Calculated properties

Calculations on titanium niobium carbide (Ti7NbC8) (Fm-3m) with DFT-r2SCAN yield a bulk modulus of 270 GPa.

With r²SCAN+U, we obtain for ordered Ca3Fe2Hf0.25Zr1.75SiO12 (P-1) a bulk modulus of 128 GPa.

With r²SCAN+U, we obtain for zirconium vanadium oxide (ZrV2O6) (Cm) a bulk modulus of 165 GPa.

With DFT-r2SCAN, we obtain for intermetallic La3Co2Ga3 (Cmcm) a bulk modulus of 54 GPa.